Simulation summary

rhombohedral CsLi₂BiBr₆ (R3̄, rhombohedral), +0.5% (101̄0) biaxial strain; SevenNet-0 (machine-learned potential); energy relative to the unstrained cell 0.099 meV/atom; mean in-plane stress, positive in tension 0.080 GPa
tetragonal HfAg₅ (P4/mmm, tetragonal), +2% (001) biaxial strain; r2SCAN+SOC (remark: doubtful); energy relative to the unstrained cell 3.235 meV/atom
rhombohedral In₄AlPSb₄ (R3m, rhombohedral); PBEsol; volume 31.6 Å³/atom
trigonal Ba₂SeH₂ (P3̄m1, trigonal), under an applied pressure of 4 GPa; r2SCAN; change in volume -9.624 %
L12 NbRu₃, -1% [001] uniaxial strain; r2SCAN; lowest optical phonon at the zone centre (negative if imaginary) 134.6 cm⁻¹
rhombohedral Pb₂TeI₂ (R3̄m, rhombohedral); DD-RSH-CAM; calculated smallest direct gap 2.195 eV
orthorhombic Cu₂ZnGeSe₂Te₂ (Fmm2, orthorhombic), in the Cu₂CdGeSe₂Te₂ lattice; r2SCAN; mean distance to the nearest neighbour 2.513 Å; mean distance from the Zn site to its 4 nearest neighbours 2.636 Å
tetragonal Cs₂CuAuBr₆ (I4/mmm, tetragonal); r2SCAN; hole mass (harmonic mean over directions) 0.310 m_e